Simulation summary

According to r2SCAN, AlNiCo2(11-20) surface (R3m, No. 160) (6.4 Å thick) has a total magnetic moment per atom of 1.01 Bohr magnetons per atom.
According to PBEsol, the (11-20) surface of Pt2NiCu5 (R3m) (6.6 Å film) has a total magnetic moment per atom of 0.11 Bohr magnetons per atom.
At the PBEsol level, CoIrSr2 (R3m, No. 160) shows a total magnetic moment per atom of 0.37 Bohr magnetons per atom.
According to LDA, AuCu3-type Sn3U(111) surface (10.5 Å thick) (remark: not the ground state; doubtful) has a total magnetic moment per atom of 0.51 Bohr magnetons per atom.
At the PBEsol+SOC level, CrHf2N3 (Immm, No. 71) shows a total magnetic moment per atom of 0.38 Bohr magnetons per atom.
According to r2SCAN, Mg2EuGe2 (Fmmm, No. 69) has a total magnetic moment per atom of 1.43 Bohr magnetons per atom.
According to r2SCAN, Mn2LaSiN(100) surface (Cmcm, No. 63) (3.8 Å thick) (remark: not the ground state) has a total magnetic moment per atom of 1.14 Bohr magnetons per atom.
According to BEEF-vdW, Pt5Co (Cmmm, No. 65) has a total magnetic moment per atom of 0.59 Bohr magnetons per atom.
At the HISS level, AuCu3-type Pb3U (remark: not the ground state) shows a total magnetic moment per atom of 0.72 Bohr magnetons per atom.
According to HISS, In2MnZr2S6 (C2/m) (remark: not the ground state) has a total magnetic moment per atom of 0.45 Bohr magnetons per atom.
According to BEEF-vdW, a (101)-cut slab of AgTiZr (thickness ~10 Å, Au replacing the outermost Ag atoms) has a total magnetic moment per atom of 0.14 Bohr magnetons per atom.
According to r2SCAN, Co2IrTi3(110) surface (P4/mmm, No. 123) (8.3 Å thick) (remark: doubtful) has a total magnetic moment per atom of 0.16 Bohr magnetons per atom.
At the HSE06+D3(BJ) level, V2TiHfSe8 (C2/m, No. 12) shows a total magnetic moment per atom of 0.21 Bohr magnetons per atom.
At the HSE06 level, AuPd3Cr (C2/c, No. 15) (remark: not the ground state) shows a total magnetic moment per atom of 0.80 Bohr magnetons per atom.
According to PBEsol, LiCe2O3H (Immm) has a total magnetic moment per atom of 0.22 Bohr magnetons per atom.
At the LDA level, Ga2Ni5Mn (Fmmm, No. 69) shows a total magnetic moment per atom of 0.49 Bohr magnetons per atom.
At the PBEsol level, a (100)-cut slab of Rh5Ta4 (~8 Å slab cut parallel to {110} of the cubic parent structure, with Co occupying the outermost Rh sites) (remark: doubtful) shows a total magnetic moment per atom of 0.00 Bohr magnetons per atom.
According to r2SCAN, Bi2Mn2Ba (P21/m, No. 11) (remark: not the ground state) has a total magnetic moment per atom of 1.72 Bohr magnetons per atom.
At the PBEsol level, a (010)-cut slab of Fe2P2O7 (thickness ~12 Å, Cr replacing the outermost Fe atoms) shows a total magnetic moment per atom of 0.71 Bohr magnetons per atom.
At the PBEsol level, a (11-20)-cut slab of InCe2 (film thickness ~8 Å) shows a total magnetic moment per atom of 0.66 Bohr magnetons per atom.
At the rVV10 level, a sheet of CoO2 (R-3m) (4 layers) shows a total magnetic moment per atom of 0.32 Bohr magnetons per atom.
At the PBEsol level, GaCoFe4 (P4/mmm, No. 123) shows a total magnetic moment per atom of 1.70 Bohr magnetons per atom.
At the HSEsol level, Al3Co2Rh(110) surface (P4/mmm, No. 123) (4.1 Å thick) shows a total magnetic moment per atom of 0.56 Bohr magnetons per atom.
According to HSE12, GaCr2C(11-20) surface (R-3m, No. 166) (8.5 Å thick) has a total magnetic moment per atom of 1.36 Bohr magnetons per atom.
According to r2SCAN, IrBaGeO6(11-20) surface (P312, No. 149) (10.2 Å thick) (remark: not the ground state; doubtful) has a total magnetic moment per atom of 0.22 Bohr magnetons per atom.
According to HSE06, CuNiPd(110) surface (I4mm, No. 107) (9.4 Å thick) (remark: doubtful: the cells may be in different spin or electronic states, so their differences needn't come from the stated change) has a total magnetic moment per atom of 0.34 Bohr magnetons per atom.
At the HISS level, Cu2NiCo (P-6m2, No. 187) (remark: doubtful: the cells may be in different spin or electronic states, so their differences needn't come from the stated change) shows a total magnetic moment per atom of 0.59 Bohr magnetons per atom.
At the PBEsol level, TbNbO4 (C2/c) shows a total magnetic moment per atom of 1.00 Bohr magnetons per atom.
According to vdW-DF-C09, Co3RhIr2(11-20) surface (P3m1, No. 156) (3.9 Å thick) has a total magnetic moment per atom of 0.87 Bohr magnetons per atom.
According to r2SCAN, a (010)-cut slab of Cr2B (thickness ~7 Å, Fe replacing the outermost Cr atoms) (remark: doubtful) has a total magnetic moment per atom of 0.46 Bohr magnetons per atom.
According to LDA, MnZnSnCuSe4 (C2, No. 5) has a total magnetic moment per atom of 0.54 Bohr magnetons per atom.
According to HSE06, NdPdPb2 (Cmcm) has a total magnetic moment per atom of 0.80 Bohr magnetons per atom.